Calculated properties

formula & system & theory & remark & result \\
\hline
a-InGaZnO$_{4}$ at a low density of 4.75 g/cm³ & O atom (bonded to 1 In and 3 Zn; to 1 In and 2 Zn without the defect; 3.93 Å from the defect) at an O vacancy (charge +2; the missing O was bonded to 1 In, 1 Ga and 2 Zn; nearest metals Zn at 2.0 Å, Ga at 2.1 Å, Zn at 2.1 Å, In at 2.9 Å and Zn at 3.1 Å) & LAK on r2SCAN geometries & such values missed their lab check; a learned potential made the glass & nuclear quadrupole coupling constant C_Q of ¹⁷O -2.76 MHz \\
amorphous InGaO_x (In/Ga = 1/1) & O atom (bonded to 1 In and 2 Ga at 1.88 to 2.27 Å), defect-free quenched configuration #3 & LAK on r2SCAN geometries & such values missed their lab check; a learned potential made the glass & nuclear quadrupole coupling constant C_Q of ¹⁷O 4.42 MHz \\
In$_{2}$O$_{3}$ in the amorphous state & O atom (bonded to 4 In; 3.37 Å from the defect) at interstitial H (charge +1; as a hydroxyl; nearest metals In at 2.5 Å, In at 2.6 Å, In at 2.9 Å, In at 3.1 Å and In at 3.3 Å) & r²SCAN & such values missed their lab check; a learned potential made the glass; the structure isn't a minimum in HSE06 & nuclear quadrupole coupling constant C_Q of ¹⁷O 1.48 MHz; EFG asymmetry parameter η 0.85 \\
amorphous In-Ga oxide (In:Ga = 3:1) & O atom (of a hydroxyl; neighbours In at 2.08 Å (which has 5 O), In at 2.19 Å (6 O); H at 0.970 Å; 0.97 Å from the defect) at interstitial H (charge +1; as a hydroxyl; nearest metals In at 2.6 Å, In at 2.6 Å, Ga at 2.8 Å, In at 2.8 Å and In at 3.2 Å) & HSE06 on r2SCAN geometries & such values missed their lab check; a learned potential made the glass; includes a lasting rearrangement of the glass & nuclear quadrupole coupling constant C_Q of ¹⁷O -6.86 MHz; EFG asymmetry parameter η 0.48 \\
a-InGaZnO (In:Ga:Zn = 3:1:1) & O atom (bonded to 1 In, 1 Ga and 1 Zn; 1.50 Å from the defect) at interstitial H (charge -1; as a hydroxyl; nearest metals Zn at 2.5 Å, Ga at 2.5 Å, Zn at 2.5 Å, In at 2.6 Å and In at 2.8 Å) & LAK on r2SCAN geometries & such values missed their lab check; a learned potential made the glass; it may ionize in a larger cell; metals trap two of the electrons, and in HSE06 such forms are almost never as stable as charge +1; includes a lasting rearrangement of the glass & nuclear quadrupole coupling constant C_Q of ¹⁷O 3.88 MHz \\
a-InGaZnO (In:Ga:Zn = 2:1:1) & O atom (neighbours Zn at 1.99 Å (which has 4 O), In at 2.07 Å (5 O), In at 2.24 Å (6 O); 2.63 Å from the defect) at interstitial H (charge -1; as H on metal; nearest metals In at 1.7 Å, In at 2.1 Å, Zn at 2.5 Å, In at 3.2 Å and In at 3.4 Å) & HSE06 on r2SCAN geometries & such values missed their lab check; a learned potential made the glass; usually not the lowest form at this charge; includes a lasting rearrangement of the glass & nuclear quadrupole coupling constant C_Q of ¹⁷O -3.03 MHz; EFG asymmetry parameter η 0.77 \\
a-InGaZnO (In:Ga:Zn = 4:1:1) & O atom (bonded to 2 In and 2 Zn at 2.04 to 2.28 Å), defect-free quenched configuration #1 & r2SCAN with semicore states & such values missed their lab check; a learned potential made the glass & nuclear quadrupole coupling constant C_Q of ¹⁷O 1.76 MHz \\
amorphous InZnO_x (In/Zn = 1/3) & O atom (bonded to 3 Zn; to 4 Zn without the defect; 1.59 Å from the defect) at interstitial H (charge +1; as a hydroxyl; nearest metals Zn at 2.3 Å, In at 2.5 Å, Zn at 2.7 Å, Zn at 2.7 Å and Zn at 2.8 Å) & LAK on r2SCAN geometries & such values missed their lab check; a learned potential made the glass; includes a lasting rearrangement of the glass; the sign means little, as η is near 1 & nuclear quadrupole coupling constant C_Q of ¹⁷O -1.81 MHz \\